Computed values

r²SCAN+rVV10 on rev-vdW-DF2 geometries predicts that an ordered monolayer of the phosphonic acid C11H26NO3P (R-PO(OH)2 → RPO3H* + H*, R = 11-aminoundecyl, H* on a surface anion) on bare AlN(10-10) (remark: not checked against measurements; a small difference, which magnifies errors; at one density or more, protons moved, so the layer isn't quite the equation's product) has a differential reaction energy per molecule from 2.59 to 3.24 molecules/nm² (negative = favorable) of -8.1 eV. BEEF-vdW on rev-vdW-DF2 geometries gives an ordered monolayer of C6H6O (R-OH → RO* + H*, R = phenyl, H* on a surface anion) on bare RuO2(110) surface (remark: not checked against measurements; r2SCAN+rVV10's magnetism here may be an artefact; a small difference, which magnifies errors; at one density or more, without spin, though the layer may be magnetic) a differential reaction energy per molecule from 2.55 to 3.40 molecules/nm² (negative = favorable) of -0.7 eV and a differential reaction energy per molecule from 3.40 to 5.10 molecules/nm² (negative = favorable) of -0.5 eV. r²SCAN+rVV10 on rev-vdW-DF2 geometries gives an ordered monolayer of the phosphonic acid C4H11O3P (R-PO(OH)2 → RPO3* + H2, R = butyl) on bare NiAl(110) surface (remark: not checked against measurements; a small difference, which magnifies errors; at one density or more, the molecules pull a cation off the surface, and may etch it) a differential reaction energy per molecule from 3.46 to 4.33 molecules/nm² (negative = favorable) of 0.6 eV. BEEF-vdW on rev-vdW-DF2 geometries gives an ordered monolayer of the phosphonic acid C11H26NO3P (R-PO(OH)2 → RPO3H* + ½ H2, R = 11-aminoundecyl) on bare Ta(110) (remark: not checked against measurements; a small difference, which magnifies errors) a differential reaction energy per molecule from 3.72 to 4.35 molecules/nm² (negative = favorable) of -4.1 eV and a differential reaction energy per molecule from 4.35 to 5.21 molecules/nm² (negative = favorable) of -0.9 eV. r²SCAN+rVV10 on rev-vdW-DF2 geometries predicts that an ordered monolayer of the phosphonic acid C11H23O3P (R-PO(OH)2 → RPO3H* + ½ H2, R = undec-10-enyl) on bare (100)-oriented copper surface (remark: not checked against measurements; a small difference, which magnifies errors; at one density or more, a proton has passed between the heads, so the equation gives their average form) has a differential reaction energy per molecule from 4.51 to 5.26 molecules/nm² (negative = favorable) of -2.3 eV. optB88-vdW on rev-vdW-DF2 geometries gives an ordered monolayer of the carboxylic acid C12H25NO2 (R-COOH → RCOO* + ½ H2, R = 11-aminoundecyl) on bare Co(0001) (remark: not checked against measurements; a small difference, which magnifies errors) a differential reaction energy per molecule from 3.81 to 4.76 molecules/nm² (negative = favorable) of -2.8 eV and a differential reaction energy per molecule from 4.76 to 5.44 molecules/nm² (negative = favorable) of -2.3 eV. r²SCAN+rVV10 on rev-vdW-DF2 geometries gives an ordered monolayer of the carboxylic acid C5H10O2 (R-COOH → RCOO* + H*, R = butyl, H* on a surface anion) on bare α-Al2O3(1-102) (remark: not checked against measurements; a small difference, which magnifies errors) a differential reaction energy per molecule from 2.74 to 4.11 molecules/nm² (negative = favorable) of -3.5 eV. BEEF-vdW on rev-vdW-DF2 geometries gives an ordered monolayer of the sulfonic acid C12H26O3S (R-SO3H → RSO3* + H*, R = dodecyl, H* on a surface anion) on bare rutile TiO2(110) (remark: not checked against measurements; sensitive to the slab's thickness; a small difference, which magnifies errors) a differential reaction energy per molecule from 2.61 to 3.49 molecules/nm² (negative = favorable) of -1.4 eV. BEEF-vdW on rev-vdW-DF2 geometries gives an ordered monolayer of the carboxylic acid C12H25NO2 (R-COOH → RCOO* + H*, R = 11-aminoundecyl, H* on a surface anion) on bare monoclinic WO3(001) (remark: not checked against measurements; a small difference, which magnifies errors; at one density or more, protons moved, so the layer isn't quite the equation's product) a differential reaction energy per molecule from 1.84 to 3.69 molecules/nm² (negative = favorable) of -1.8 eV. r²SCAN+rVV10 on rev-vdW-DF2 geometries gives an ordered monolayer of the carboxylic acid C11H5F17O2 (R-COOH → RCOO* + H*, R = 1H,1H,2H,2H-perfluorodecyl, H* on a surface anion) on bare wurtzite ZnO(10-10) (remark: not checked against measurements; a small difference, which magnifies errors) a differential reaction energy per molecule from 1.99 to 2.39 molecules/nm² (negative = favorable) of -3.6 eV and a differential reaction energy per molecule from 2.39 to 2.98 molecules/nm² (negative = favorable) of -3.2 eV. BEEF-vdW on rev-vdW-DF2 geometries predicts that an ordered monolayer of the carboxylic acid C8H8O2 (R-COOH → RCOO* + ½ H2, R = benzyl) on bare (111)-oriented aluminum surface (remark: not checked against measurements; a thicker slab binds a little more weakly; a small difference, which magnifies errors) has a differential reaction energy per molecule from 3.63 to 4.15 molecules/nm² (negative = favorable) of 0.1 eV and a differential reaction energy per molecule from 4.15 to 4.84 molecules/nm² (negative = favorable) of -1.3 eV. rev-vdW-DF2 gives an ordered monolayer of the amine C10H6F17N (R-NH2 → RNH2*, R = 1H,1H,2H,2H-perfluorodecyl) on unpassivated θ-TaN(0001), Ta-terminated (remark: not checked against measurements; the uncoated surface has a lower, rebuilt form; a small difference, which magnifies errors) a differential reaction energy per molecule from 2.69 to 3.36 molecules/nm² (negative = favorable) of -2.3 eV and a differential reaction energy per molecule from 3.36 to 3.84 molecules/nm² (negative = favorable) of -1.5 eV. r²SCAN+rVV10 on rev-vdW-DF2 geometries predicts that an ordered monolayer of the amine C18H39N (R-NH2 → RNH2*, R = octadecyl) on bare rutile GeO2(110) (remark: not checked against measurements; sensitive to the slab's thickness; a small difference, which magnifies errors) has a differential reaction energy per molecule from 2.80 to 3.74 molecules/nm² (negative = favorable) of -2.3 eV. rev-vdW-DF2 predicts that an ordered monolayer of the thiol C11H25NS (R-SH → RS* + ½ H2, R = 11-aminoundecyl) on bare (110)-oriented tungsten surface (remark: not checked against measurements; a small difference, which magnifies errors) has a differential reaction energy per molecule from 3.54 to 4.04 molecules/nm² (negative = favorable) of -3.2 eV and a differential reaction energy per molecule from 4.04 to 4.72 molecules/nm² (negative = favorable) of -2.9 eV. BEEF-vdW on rev-vdW-DF2 geometries predicts that an ordered monolayer of the thiol C18H38S (R-SH → RS* + H*, R = octadecyl, H* on a surface anion) on bare β-Ga2O3(010) (remark: not checked against measurements; the uncoated surface has a lower, rebuilt form; a small difference, which magnifies errors; at one density or more, includes a rearrangement of the surface) has a differential reaction energy per molecule from 1.46 to 2.91 molecules/nm² (negative = favorable) of -2.5 eV. BEEF-vdW on rev-vdW-DF2 geometries gives an ordered monolayer of the alkyne C20H38 (R-C≡CH → RCC* + ½ H2, R = octadecyl) on bare Rh(111) (remark: not checked against measurements; a small difference, which magnifies errors) a differential reaction energy per molecule from 4.02 to 4.60 molecules/nm² (negative = favorable) of -3.0 eV and a differential reaction energy per molecule from 4.60 to 5.36 molecules/nm² (negative = favorable) of -3.3 eV. rev-vdW-DF2 predicts that an ordered monolayer of the phosphonic acid C11H26NO3P (R-PO(OH)2 → RPO3H* + H*, R = 11-aminoundecyl, H* on a surface anion) on bare rutile SnO2(110) (remark: not checked against measurements; sensitive to the slab's thickness; a small difference, which magnifies errors; at one density or more, not every molecule is bonded to the surface; at one density or more, a proton has passed between the heads, so the equation gives their average form) has a differential reaction energy per molecule from 3.11 to 4.66 molecules/nm² (negative = favorable) of -2.2 eV. rev-vdW-DF2 predicts that an ordered monolayer of the carboxylic acid C7H5F9O2 (R-COOH → RCOO* + ½ H2, R = 1H,1H,2H,2H-perfluorohexyl) on bare Au(111) (remark: not checked against measurements; without the herringbone reconstruction; a small difference, which magnifies errors) has a differential reaction energy per molecule from 2.29 to 2.75 molecules/nm² (negative = favorable) of 0.1 eV and a differential reaction energy per molecule from 2.75 to 3.43 molecules/nm² (negative = favorable) of -0.2 eV. BEEF-vdW on rev-vdW-DF2 geometries predicts that an ordered monolayer of the carboxylic acid C7HF5O2 (R-COOH → RCOO* + H*, R = pentafluorophenyl, H* on a surface anion) on bare GaN(10-10) surface (remark: not checked against measurements; a small difference, which magnifies errors) has a differential reaction energy per molecule from 2.43 to 3.04 molecules/nm² (negative = favorable) of -4.0 eV and a differential reaction energy per molecule from 3.04 to 4.06 molecules/nm² (negative = favorable) of -2.8 eV. rev-vdW-DF2 predicts that an ordered monolayer of the thiol C11H24S (R-SH → RS* + ½ H2, R = undecyl) on bare (111)-oriented nickel surface (remark: not checked against measurements; a small difference, which magnifies errors) has a differential reaction energy per molecule from 3.85 to 4.81 molecules/nm² (negative = favorable) of -2.5 eV and a differential reaction energy per molecule from 4.81 to 5.50 molecules/nm² (negative = favorable) of -2.5 eV. r²SCAN+rVV10 on rev-vdW-DF2 geometries gives an ordered monolayer of the phosphonic acid C7H9O3P (R-PO(OH)2 → RPO3H* + H*, R = benzyl, H* on a surface anion) on bare m-HfO2(001) surface (remark: not checked against measurements; the surface may rebuild to a lower form; a small difference, which magnifies errors; at one density or more, includes a rearrangement of the surface; at one density or more, protons moved, so the layer isn't quite the equation's product) a differential reaction energy per molecule from 2.53 to 3.79 molecules/nm² (negative = favorable) of -2.9 eV. optB88-vdW on rev-vdW-DF2 geometries predicts that an ordered monolayer of the carboxylic acid C7H6O2 (R-COOH → RCOO* + ½ H2, R = phenyl) on bare (110)-oriented niobium surface (remark: not checked against measurements; a small difference, which magnifies errors; at one density or more, a carboxylate has bent over, and binds through its carbon too) has a differential reaction energy per molecule from 3.72 to 4.34 molecules/nm² (negative = favorable) of -3.6 eV and a differential reaction energy per molecule from 4.34 to 5.21 molecules/nm² (negative = favorable) of -1.1 eV. rev-vdW-DF2 predicts that an ordered monolayer of the sulfonic acid C10H5F17O3S (R-SO3H → RSO3* + ½ H2, R = 1H,1H,2H,2H-perfluorodecyl) on bare RuAl(110) surface (remark: not checked against measurements; r2SCAN+rVV10's magnetism here may be an artefact; a small difference, which magnifies errors) has a differential reaction energy per molecule from 2.28 to 2.66 molecules/nm² (negative = favorable) of -2.7 eV and a differential reaction energy per molecule from 2.66 to 3.19 molecules/nm² (negative = favorable) of -2.7 eV. r²SCAN+rVV10 on rev-vdW-DF2 geometries predicts that an ordered monolayer of the phosphonic acid C6H7O3P (R-PO(OH)2 → RPO3H* + ½ H2, R = phenyl) on bare TiC(100) surface (remark: not checked against measurements; a small difference, which magnifies errors) has a differential reaction energy per molecule from 3.06 to 3.57 molecules/nm² (negative = favorable) of -3.0 eV and a differential reaction energy per molecule from 3.57 to 4.29 molecules/nm² (negative = favorable) of -2.0 eV.